GGA-PBEsol gives the (1 0 1) tetragonal AuPtTi surface [#129] (9.3 Å film) a surface energy of 2.37 J/m2.